At the r2SCAN+rVV10 level, atomic F adsorbed on bare diamond(100), with symmetric dimers (2×1) (coverage 0.99 per nm²) shows a substrate deformation energy E_def,sub of 0.34 eV and an E_int between the deformed adsorbate and surface of -4.91 eV.
According to r2SCAN+rVV10, Hf(NMe2)4 adsorbed on GaAs(100)-(2×2), ending in As-S pairs (coverage 0.78 per nm², intact) (remark: a bond of the surface opens) has a substrate deformation energy E_def,sub of 1.08 eV, an adsorbate preparation energy of 0.73 eV, an E_int between the deformed adsorbate and surface of -3.07 eV and a non-local van der Waals contribution to the adsorption energy of -0.71 eV.
According to r2SCAN+rVV10, hydroxylated wurtzite ZnO(0001) (5.6 bridging OH per nm²) with adsorbed B2H6 (coverage 0.92 per nm², intact) (remark: the slab has an unscreened polarization field; at best metastable, as a reacted form is lower in r2SCAN+rVV10) has a substrate deformation energy E_def,sub of 0.02 eV, an adsorbate preparation energy of 0.00 eV, an E_int between the deformed adsorbate and surface of -0.43 eV and a non-local van der Waals contribution to the adsorption energy of -0.22 eV.